| crystal | symmetry | functional | remark | result |
|---|---|---|---|---|
| orthorhombic CoAgCa$_2$N$_2$ | Pmmm | r²SCAN | - | avg. spin mag. moment per Co (own + induced) 1.34 Bohr magnetons |
| Mn(SeO3)2 | P21/c | r2SCAN+U | - | avg. spin mag. moment per Mn (own + induced) 3 Bohr magnetons |
| monoclinic AgCoSe$_2$O$_8$ | C2/m | r2SCAN+U | - | avg. spin mag. moment per Ag (own + induced) 1 Bohr magnetons; avg. spin mag. moment per Co (own + induced) 3 Bohr magnetons |
| Cr2ZrSbO8 | Cmmm | r²SCAN | - | avg. spin mag. moment per Cr (own + induced) 2.5 Bohr magnetons |
| SrLaFe2O6 | R32 | r²SCAN | - | avg. spin mag. moment per Fe (own + induced) 4.34 Bohr magnetons |
| SrFeIrP2 | I-4m2 | r²SCAN | With all its spins parallel, the crystal lies 6.1 meV per spin above this order in r2SCAN, which is far less than in the model. So its spins don't follow the model, and none of these values can be relied on | avg. spin mag. moment per Fe (own + induced) 1.99 Bohr magnetons |
| monoclinic CrMg$_3$I$_8$ | C2/m | r2SCAN+U+rVV10 | - | avg. spin mag. moment per Cr (own + induced) 4 Bohr magnetons |
| trigonal RuRhBaO$_6$ | P312 | r²SCAN | - | avg. spin mag. moment per Rh (own + induced) 0.86 Bohr magnetons; avg. spin mag. moment per Ru (own + induced) 1.85 Bohr magnetons |
| rhombohedral MnCdBr$_4$ | R$\bar{3}$m | r2SCAN+U+rVV10 | - | avg. spin mag. moment per Mn (own + induced) 5 Bohr magnetons |
| tetragonal Al$_5$Co$_4$V | P4/mmm | r²SCAN | With all its spins parallel, the crystal lies 24 meV per spin above this order in r2SCAN, which is far less than in the model. So its spins don't follow the model, and none of these values can be relied on | avg. spin mag. moment per V (own + induced) 1.6 Bohr magnetons |
| monoclinic In$_5$Fe$_2$Hf$_4$ | P2/m | r²SCAN | - | avg. spin mag. moment per Fe (own + induced) 0.90 Bohr magnetons |
| Na2CoSe2 | Ibam | r²SCAN | - | avg. spin mag. moment per Co (own + induced) 2.73 Bohr magnetons |